| compound | symmetry | case | method | remark | result |
|---|---|---|---|---|---|
| IrCu3 | P63/mmc | (10-10) surface, 4.5 Å film | PBEsol | - | γ_surf 1.7 J m⁻² |
| Mg2SSe | I-42d | (110) surface, 6.1 Å film | rSCAN | - | VBM depth below vacuum 6.2 eV |
| SnTe2 | P-3m1 | - | MACE-MPA-0 (machine-learned potential) | - | volume per atom 31 Å3/atom |
| BiSbSeTe₂ | Cm | ultrathin sheet, 1 monolayer | vdW-DF | doubtful: it includes the strain energy of another functional's geometry | formation energy -0.2 eV/atom |